Simulation summary

Calculations on the gas-phase ion-pair formation e⁻ + Ir(C5Me5)(C2H4)2 → Ir(C5Me5)(C2H4)⁻ + C2H4⁺ + e⁻ with PBE0-D3(BJ)//ωB97X-D3(BJ) (remark: not checked against measurements) yield a thermochemical threshold energy at 0 K of 11.77 eV.
Calculations on P(SiH3)⁻ formation by electron attachment to gas-phase PH(SiH3) with loss of a neutral hydrogen atom with CCSD(T)//ωB97X-D3(BJ) (remark: not checked against measurements) yield a thermochemical threshold energy at 0 K of 1.59 eV.
Calculations on the gas-phase dissociative ionization e⁻ + OsF6 → OsF5 + F⁺ + 2 e⁻ with B2GP-PLYP-D3(BJ)//ωB97X-D3(BJ) (remark: not checked against measurements) yield a thermochemical threshold energy at 0 K of 20.80 eV.
Calculations on the gas-phase electron-impact dissociative ionization e + SnO(OH)2 → Sn(OH)2⁺ + O + 2e with B2GP-PLYP-D3(BJ)//ωB97X-D3(BJ) (remark: not checked against measurements) yield a thermochemical threshold energy at 0 K of 11.87 eV.
With B2GP-PLYP-D3(BJ)//ωB97X-D3(BJ), we obtain for the gas-phase ion-pair formation e⁻ + BCl2(dmp) → BCl(dmp)⁺ + Cl⁻ + e⁻ (dmp: 3-dimethylaminopropyl) (remark: not checked against measurements) a thermochemical threshold energy at 0 K of 6.04 eV.
With r2SCAN-D4//ωB97X-D3(BJ), we obtain for the gas-phase electron-impact dissociative ionization AsH3 + e⁻ → H⁺ + AsH2 + 2e⁻ a thermochemical threshold energy at 0 K of 16.66 eV.
Calculations on the gas-phase electron-impact dissociative ionization e + SO2Cl2 → SO2Cl⁺ + Cl + 2e with CCSD(T)//ωB97X-D3(BJ) (remark: not checked against measurements) yield a thermochemical threshold energy at 0 K of 12.39 eV.
With PBE0-D3(BJ)//ωB97X-D3(BJ), we obtain for dissociative electron capture by gaseous ZrH3 to give ZrH2 + H⁻ (remark: not checked against measurements) a thermochemical threshold energy at 0 K of 2.36 eV.
With PBE0-D3(BJ)//ωB97X-D3(BJ), we obtain for the gas-phase dissociative electron attachment e⁻ + AlHMeCl → AlHMe + Cl⁻ (remark: not checked against measurements) a thermochemical threshold energy at 0 K of 1.56 eV.
Calculations on the gas-phase ion-pair formation e⁻ + Zr(MeCp)Me → Zr(MeCp)⁺ + CH3⁻ + e⁻ with PBE0-D3(BJ)//ωB97X-D3(BJ) (remark: not checked against measurements) yield a thermochemical threshold energy at 0 K of 8.38 eV.
With ωB97M-V//ωB97X-D3(BJ), we obtain for dissociative electron capture by gaseous CHF2CH2 to give C2H3F + F⁻ (parent molecule: 2,2-difluoroethyl radical) (remark: not checked against measurements) a thermochemical threshold energy at 0 K of -1.06 eV.
Calculations on SnFCl⁻ formation by electron attachment to gas-phase SnF2Cl with loss of a neutral fluorine atom with CCSD(T)//ωB97X-D3(BJ) (remark: not checked against measurements) yield a thermochemical threshold energy at 0 K of 1.40 eV.
With r2SCAN-D4//ωB97X-D3(BJ), we obtain for electron-impact cracking of La(OH)3 gas to La(OH)2⁺ + OH + 2e⁻ (remark: not checked against measurements) a thermochemical threshold energy at 0 K of 9.96 eV.
Calculations on the gas-phase electron-impact dissociative ionization TiF(NH3) + e⁻ → F⁺ + Ti(NH3) + 2e⁻ with PBE0-D3(BJ)//ωB97X-D3(BJ) (remark: not checked against measurements; a ground state's spin is unsure) yield a thermochemical threshold energy at 0 K of 23.67 eV.
With ωB97M-V//ωB97X-D3(BJ), we obtain for the gas-phase ion-pair formation e⁻ + YCl2(OEt) → YCl2⁻ + OEt⁺ (rearranged) + e⁻ (remark: not checked against measurements) a thermochemical threshold energy at 0 K of 9.73 eV.
With r2SCAN-D4//ωB97X-D3(BJ), we obtain for CCl⁻ formation by electron attachment to gas-phase CClI with loss of a neutral iodine atom (remark: not checked against measurements) a thermochemical threshold energy at 0 K of 0.66 eV.
Calculations on the gas-phase dissociative electron attachment e⁻ + Nb(SiH3)Cl4 → Nb(SiH3)Cl3⁻ + Cl with B2GP-PLYP-D3(BJ)//ωB97X-D3(BJ) (remark: not checked against measurements) yield a thermochemical threshold energy at 0 K of 0.96 eV.
With CCSD(T)//ωB97X-D3(BJ), we obtain for the gas-phase electron-impact dissociative ionization BBr2I + e⁻ → Br⁺ + BBrI + 2e⁻ (remark: not checked against measurements) a thermochemical threshold energy at 0 K of 15.81 eV.
Calculations on the gas-phase dissociative ionization e⁻ + As(NMe2)2 → As(NMe2) + NMe2⁺ + 2 e⁻ with ωB97M-V//ωB97X-D3(BJ) (remark: not checked against measurements; a ground state's spin is unsure; the ion is taken intact, though it has a lower isomer) yield a thermochemical threshold energy at 0 K of 11.16 eV.
Calculations on the gas-phase dissociative ionization e⁻ + Si(OMe)3(OPh) → Si(OMe)2(OPh)⁺ + OCH3 + 2 e⁻ with ωB97M-V//ωB97X-D3(BJ) (remark: not checked against measurements) yield a thermochemical threshold energy at 0 K of 11.40 eV.
Calculations on the gas-phase dissociative electron attachment e⁻ + ZnEt(NCO) → ZnEt + NCO⁻ with B2GP-PLYP-D3(BJ)//ωB97X-D3(BJ) (remark: not checked against measurements) yield a thermochemical threshold energy at 0 K of 1.06 eV.
With r2SCAN-D4//ωB97X-D3(BJ), we obtain for the gas-phase ion-pair formation e⁻ + Mo(iPrCp) → Mo⁺ + iPrCp⁻ + e⁻ (remark: not checked against measurements) a thermochemical threshold energy at 0 K of 7.88 eV.
Calculations on the gas-phase dissociative electron attachment e⁻ + Rh(CO)(CNMe) → Rh(CO)⁻ + CNMe (CNMe: methyl isocyanide) with PBE0-D3(BJ)//ωB97X-D3(BJ) (remark: not checked against measurements) yield a thermochemical threshold energy at 0 K of 0.70 eV.
Calculations on ion-pair production in the gas phase (e + TiClBr2 → TiBr2⁺ + Cl⁻ + e) with ωB97M-V//ωB97X-D3(BJ) (remark: not checked against measurements) yield a thermochemical threshold energy at 0 K of 8.83 eV.